{"formula": "PbAt2", "sg": "Cmc21", "xc": "BEEF-vdW", "V/N [Å³/atom]": 51.4}
{"formula": "IrPd3As8", "sg": "R-3, No. 148", "xc": "r2SCAN", "V/N [Å³/atom]": 18.1}